According to transition-state theory on rev-vdW-DF2//r2SCAN+rVV10, the reaction C10H23OSi* + H2 → C10H24OSi + H* at a full inhibitor layer of (dimethylamino)dimethyl(octyl)silane (bound by SiMe2(nOct)(NMe2) + H* → SiC10H23* + C2H7N; 2.7 per nm²) on amorphous Al$_2$O$_3$ with 7.2 OH/nm² (1.11 nm² supercell, gas pressure 10 Pa) (remark: r2SCAN+rVV10 missed its lab check on layers' densities and losses; crowded by its periodic images; one patch of a glass that a learned potential made; the slab has a lower form) has a log10 of the backward rate constant (s⁻¹) at 250 °C of 12.3 and a log10 of the probability of reaction per gas-surface collision at 250 °C of -19.1.
According to transition-state theory on r2SCAN+rVV10, the reaction C3H9OSi* + H2O → C3H10OSi + OH* at a full inhibitor layer of (dimethylamino)trimethylsilane (bound by SiMe3(NMe2) + H* → SiC3H9* + C2H7N; 2.8 per nm²) on OH-terminated wz-CoO(0001), 5.7 bridge-bonded OH per nm², a model for cobalt's native oxide (1.40 nm² supercell, gas pressure 10 Pa) (remark: this method missed its lab check on layers' densities and losses; a higher saddle may lie on the way; the saddle may be that of another motion; the top comes before the co-reactant splits) has a log10 of the backward rate constant (s⁻¹) at 250 °C of 8.1 and a log10 of the probability of reaction per gas-surface collision at 250 °C of -6.9.
At the transition-state theory on rev-vdW-DF2//r2SCAN+rVV10 level, the reaction C8H17S* + H2 → OctSH + H* at a full inhibitor layer of 1-octanethiol (bound by OctSH → C8H17S* + ½ H2; 5.7 per nm²) on bare Ru(0001) (1.57 nm² cell, gas at 10 Pa) (remark: r2SCAN+rVV10 missed its lab check on layers' densities and losses; a lower path may exist) shows a log10 of the backward rate constant (s⁻¹) at 250 °C of 11.9 and a log10 of the probability of reaction per gas-surface collision at 250 °C of -21.2.
At the transition-state theory on optB88-vdW//r2SCAN+rVV10 level, the reaction Mo(CO)6 → Mo(CO)5* + CO* on W(110) surface covered by half a monolayer of oxygen on triply coordinated sites in a (2×1) pattern (1.13 nm² supercell, gas pressure 10 Pa) (remark: r2SCAN+rVV10 missed its lab check on sticking probabilities) shows a log10 of the backward rate constant (s⁻¹) at 250 °C of 6.7.
According to transition-state theory on r2SCAN+rVV10, the reaction W(CO)6 → W(CO)5* + CO* at a full inhibitor layer of aniline (bound by aniline → C6H6N* + ½ H2; 4.5 per nm²) on bare TiN(100) (1.78 nm² cell, gas at 10 Pa) (remark: not checked against measurements; an unconfirmed saddle; with estimated vibrations) has a log10 of the backward rate constant (s⁻¹) at 250 °C of 2.2.
At the transition-state theory on HSE06-D3(BJ)//r2SCAN+rVV10 level, the reaction Ru(chd)(CO)2* + H2 → RuH(chd)(CO)2* + H* (with that H on an atom that held the fragment) on amorphous MoO3 with 4.1 OH per nm² (a model of molybdenum's native oxide), carrying the product of Ru(chd)(CO)3 → Ru(chd)(CO)2* + CO (1.46 nm² supercell, gas pressure 10 Pa) (remark: not checked against measurements; a spin crossing wasn't calculated; one patch of a glass that a learned potential made; the precursor's own reaction is doubtful) shows a log10 of the backward rate constant (s⁻¹) at 250 °C of 0.7.
At the transition-state theory on r2SCAN+rVV10 level, the reaction Mo(PhEt)2 → C16H19Mo* + H* (by C-H scission; Mo(PhEt)2 = bis(ethylbenzene)molybdenum) on bare Cu(111) (1.48 nm² cell, gas at 10 Pa) (remark: this method missed its lab check on sticking probabilities; the path was followed in a higher electronic state; the saddle may be that of another motion; with estimated vibrations) shows a log10 of the backward rate constant (s⁻¹) at 250 °C of -3.9.
At the transition-state theory on optB88-vdW//r2SCAN+rVV10 level, the reaction HfCl4 → HfCl3* + Cl* at a full inhibitor layer of butyl(dimethylamino)dimethylsilane (bound by SiMe2(nBu)(NMe2) + H* → SiC6H15* + C2H7N; 2.5 per nm²) on amorphous HfO$_2$ with 6.7 OH/nm² (1.19 nm² supercell, gas pressure 10 Pa) (remark: not checked against measurements; from a constrained structure, not a true saddle; in the adsorbed product the ligand only bridges to the surface; one patch of a glass that a learned potential made; other bonds change too; the top may be a constrained point on the way into the layer; the top of the way in, as none of the reaction's own was located; with estimated vibrations) shows a log10 of the backward rate constant (s⁻¹) at 250 °C of -9.7.
At the transition-state theory on r2SCAN+rVV10 level, the reaction MoF6 → MoF4* + F* + F* at a full inhibitor layer of butanethiol (bound by BuSH → C4H9S* + ½ H2; 5.9 per nm²) on clean (110) surface of molybdenum (1.54 nm² supercell, gas pressure 10 Pa) (remark: not checked against measurements; each molecule is taken to wait as the bound ion; from a constrained structure, not a true saddle; the inhibitors move aside, over an unknown barrier; the top may be a constrained point on the way into the layer; with estimated vibrations) shows a log10 of the backward rate constant (s⁻¹) at 400 °C of 0.7.
At the transition-state theory on rev-vdW-DF2//r2SCAN+rVV10 level, the reaction butanal → C4H7O* + H* (by C-H scission, on the surface's metal atoms) on clean distorted cubic-phase TaN(100) (1.54 nm² supercell, gas pressure 10 Pa) (remark: this method missed its lab check on sticking probabilities; a lower path may exist; a structure isn't fully relaxed; its electronic state is in doubt; the ideal slab's distortion is peculiar to this cell; with estimated vibrations) shows a log10 of the backward rate constant (s⁻¹) at 250 °C of 8.5 and a log10 of the probability of reaction per gas-surface collision at 250 °C of 0.0.
According to transition-state theory on r2SCAN+rVV10, the reaction CoCp2 → C10H9Co* + H* (by C-H scission; CoCp2 = bis(cyclopentadienyl)cobalt) at a full inhibitor layer of acetic acid (bound by AcOH → C2H3O2* + ½ H2; 6.8 per nm²), less one molecule per cell, on clean (0001) surface of cobalt (1.47 nm² supercell, gas pressure 10 Pa) (remark: not checked against measurements; the inhibitors move aside, over an unknown barrier; with estimated vibrations) has a log10 of the backward rate constant (s⁻¹) at 250 °C of 7.8 and a log10 of the probability of reaction per gas-surface collision at 250 °C of -12.2.
At the transition-state theory on optB88-vdW//r2SCAN+rVV10 level, the reaction MoOF3* + H2 → MoHOF2* + HF on hydroxylated monoclinic ZrO$_2$($\bar{1}$11) (4.5 bridging OH per nm²) bearing the product of O-H* + MoOF$_4$ → O-MoOF$_3$* + HF (1.33 nm² supercell, gas pressure 10 Pa) (remark: not checked against measurements; the saddle may be that of another motion) shows a log10 of the backward rate constant (s⁻¹) at 250 °C of 11.4 and a log10 of the probability of reaction per gas-surface collision at 250 °C of -15.1.
According to transition-state theory on optB88-vdW//r2SCAN+rVV10, the reaction Si-H* + RuO4 → Si-(RuO4·H)* on H-passivated Si(110) with a single H bonded to every outermost Si atom (1.25 nm² supercell, gas pressure 10 Pa) (remark: r2SCAN+rVV10 missed its lab check on sticking probabilities; a lower path may exist; a lower, reacted state exists) has a log10 of the backward rate constant (s⁻¹) at 250 °C of -9.1 and a log10 of the probability of reaction per gas-surface collision at 250 °C of -1.1.
At the transition-state theory on r2SCAN+rVV10 level, the reaction [C2H5S2]* + Ru(tmm)(CO)3 → [C2H5S2]Ru(tmm)(CO)2* + CO (Ru(tmm)(CO)3 = tricarbonyl(trimethylenemethane)ruthenium) at a full inhibitor layer of 1,2-ethanedithiol (bound by ethanedithiol + NH2* → C2H5S2* + NH3; 3.4 per nm²) on amorphous Si3N4 with 4.3 NH2 and 4.3 NH per nm² (1.16 nm² cell, gas at 10 Pa) (remark: not checked against measurements; an unconfirmed saddle; its edge-sharing tetrahedra may be unusually reactive; one patch of a glass that a learned potential made; the reference layer relaxed to a lower form; the slab has a lower form; with estimated vibrations) shows a log10 of the backward rate constant (s⁻¹) at 250 °C of 3.2 and a log10 of the probability of reaction per gas-surface collision at 250 °C of -16.2.
At the transition-state theory on rev-vdW-DF2//r2SCAN+rVV10 level, the reaction O-H* + Ru(tmm)(CO)3 → O-Ru(CO)3(tmm·H)* (Ru(tmm)(CO)3 = tricarbonyl(trimethylenemethane)ruthenium) at a full inhibitor layer of butanethiol (bound by BuSH → C4H9S* + H*; 0.7 per nm²) on dehydrated a-SiO$_2$ (1.4 free OH nm⁻², strained and exposed Si) (1.45 nm² supercell, gas pressure 10 Pa) (remark: not checked against measurements; from a constrained structure, not a true saddle; one patch of a glass that a learned potential made; the slab has a lower form; the true top may be higher; with estimated vibrations) shows a log10 of the backward rate constant (s⁻¹) at 250 °C of 1.5.